Calculated properties

- amorphous InGaZnO4 (cooled at 270 K/ps), Zn atom (bonded to 5 O; 3.91 Å from the defect) at interstitial H (charge -1; as H on metal; nearest metals Ga at 1.7 Å, Zn at 1.8 Å, Zn at 2.6 Å, In at 3.0 Å and Ga at 3.1 Å): LAK on r²SCAN geometries (remark: such values missed their lab check; a learned potential made the glass; usually not the lowest form at this charge) C_Q(⁶⁷Zn) 26.2 MHz